compound & space group & case & method & defect formation energy E^f for a mid-gap Fermi level [eV] \\
\hline
Sc$_{2}$(CN$_{2}$)$_{3}$ & R-3c & Sc vacancy ($\mathrm{V_{Sc}}$), Δμ from equilibrium with the host's decomposition products & r²SCAN with HSE06 band edges & 4.81 \\
Ba$_{2}$ZnSb$_{2}$ & Ibam & K incorporated on the Ba sublattice ($\mathrm{K_{Ba}}$), in the growth environment that most promotes this defect & r²SCAN+rVV10 with HSE06 band edges & 0.12 \\